Simulation summary

ωB97X-V predicts that gaseous NiH(NH2)Cl2 (remark: spin-contaminated; a species has a lower, rearranged form) has a dipole moment of 2.46 D.
PBE0-D3(BJ) predicts that gaseous [GaMe2(NMe2)]2 has a dipole moment of 0.59 D, a HOMO energy of -6.69 eV, a calculated HOMO-LUMO gap of 6.32 eV, a zero-point energy of 816.5 kJ/mol, a standard entropy at 298 K of 600 J/(mol K) and a harmonic wavenumber of the strongest infrared band of 3003 cm-1.